Task: estimate the r²SCAN+rVV10 on rev-vdW-DF2 geometries result for an ordered monolayer of the aminosilane C10H17NSi (O-H* + R-SiMe2(NMe2) → O-SiMe2R* + HNMe2, R = phenyl) on hydroxyl-covered (0001) plane of α-phase Al2O3 with 15.3 × 10¹⁴ bridging OH groups per cm² (3.41 molecules per nm², 2 per cell) (remark: this kind of calculation missed its lab check; such changes were mostly too negative; includes a rearrangement of the surface).
Answer: ΔWF upon coating (vacuum-level offset, band bending not included) 1.11 eV

Task: estimate the BEEF-vdW on rev-vdW-DF2 geometries result for an ordered monolayer of the alkyne C10H18 (R-C≡CH → RCC* + ½ H2, R = octyl) on pristine (100) facet of Cu (5.26 molecules per nm², 2 per cell) (remark: this kind of calculation missed its lab check; such changes were mostly too negative).
Answer: work function difference (coated minus uncoated) -1.85 eV

Task: estimate the rev-vdW-DF2 result for an ordered monolayer of the phosphonic acid C12H11O3P (R-PO(OH)2 → RPO3H* + H*, R = biphenyl-4-yl, H* on a surface anion) on bare monoclinic HfO2(-111) (2.29 molecules per nm², 1 per cell) (remark: this kind of calculation missed its lab check; such changes were mostly too negative).
Answer: ΔWF upon coating (vacuum-level offset, band bending not included) -0.99 eV